Calculated properties

- ZrRuGe [Ima2]: r²SCAN states at the Fermi level per eV per atom of its element (Zr 4d) 0.32, states at the Fermi level per eV per atom of its element (Ru 4d) 0.52, states at the Fermi level per eV per atom of its element (Ge 4s) 0.010, states at the Fermi level per eV per atom of its element (Ge 4p) 0.12
- Zr₃PdPtAuZn₃ [P6̄, no. 174]: r²SCAN states at the Fermi level per eV per atom of its element (Zr 4d) 1.15, states at the Fermi level per eV per atom of its element (Pd 4d) 0.16, states at the Fermi level per eV per atom of its element (Pt 5d) 0.20, states at the Fermi level per eV per atom of its element (Au 5d) 0.080, states at the Fermi level per eV per atom of its element (Zn 3d) 0.010
- Li₂Ti₂Ir₂GaSi [P4̄m2, no. 115]: r²SCAN states at the Fermi level per eV per atom of its element (Ti 3d) 2.04, states at the Fermi level per eV per atom of its element (Ir 5d) 0.54, states at the Fermi level per eV per atom of its element (Ga 4s) 0.016, states at the Fermi level per eV per atom of its element (Ga 4p) 1.07, states at the Fermi level per eV per atom of its element (Si 3p) 0.61
- LaSbOSe₂ [P4/nmm, no. 129]: r2SCAN+rVV10 states at the Fermi level per eV per atom of its element (La 5d) 0.00, states at the Fermi level per eV per atom of its element (La 4f) 0.00, states at the Fermi level per eV per atom of its element (Sb 5s) 0.002, states at the Fermi level per eV per atom of its element (Sb 5p) 0.012, states at the Fermi level per eV per atom of its element (O 2p) 0.00, states at the Fermi level per eV per atom of its element (Se 4p) 0.003
- Sc₃InS [Pm3̄m, no. 221]: r²SCAN states at the Fermi level per eV per atom of its element (Sc 3d) 0.72, states at the Fermi level per eV per atom of its element (In 5s) 0.00, states at the Fermi level per eV per atom of its element (In 5p) 0.016, states at the Fermi level per eV per atom of its element (S 3p) 0.030
- Ti₅Ga₃O [P6₃/mcm, no. 193]: r²SCAN states at the Fermi level per eV per atom of its element (Ti 3d) 0.80, states at the Fermi level per eV per atom of its element (Ga 4s) 0.004, states at the Fermi level per eV per atom of its element (Ga 4p) 0.14, states at the Fermi level per eV per atom of its element (O 2p) 0.089
- ScIr₄Ge₂ [P4₂/mnm, no. 136]: r²SCAN states at the Fermi level per eV per atom of its element (Sc 3d) 0.29, states at the Fermi level per eV per atom of its element (Ir 5d) 0.61, states at the Fermi level per eV per atom of its element (Ge 4s) 0.025, states at the Fermi level per eV per atom of its element (Ge 4p) 0.13
- Sr₃CaNi [Pm3̄m, no. 221]: r²SCAN states at the Fermi level per eV per atom of its element (Sr 4d) 0.57, states at the Fermi level per eV per atom of its element (Ca 3d) 0.60, states at the Fermi level per eV per atom of its element (Ni 3d) 0.18
- ZrTiSe₃ [C2/m, no. 12]: r²SCAN states at the Fermi level per eV per atom of its element (Zr 4d) 0.52, states at the Fermi level per eV per atom of its element (Ti 3d) 1.22, states at the Fermi level per eV per atom of its element (Se 4p) 0.11
- Ti6CrFe5 [Immm]: r²SCAN states at the Fermi level per eV per atom of its element (Ti 3d) 0.40, states at the Fermi level per eV per atom of its element (Cr 3d) 0.61, states at the Fermi level per eV per atom of its element (Fe 3d) 0.52
- Sc₂Nb₄Si₃C₃ [C2/c, no. 15]: r²SCAN states at the Fermi level per eV per atom of its element (Sc 3d) 0.35, states at the Fermi level per eV per atom of its element (Nb 4d) 0.61, states at the Fermi level per eV per atom of its element (Si 3p) 0.20, states at the Fermi level per eV per atom of its element (C 2p) 0.079
- La₂Pt₃ZnSi₄ [P4̄m2, no. 115]: r²SCAN states at the Fermi level per eV per atom of its element (La 5d) 0.51, states at the Fermi level per eV per atom of its element (La 4f) 0.088, states at the Fermi level per eV per atom of its element (Pt 5d) 0.18, states at the Fermi level per eV per atom of its element (Zn 3d) 0.014, states at the Fermi level per eV per atom of its element (Si 3p) 0.28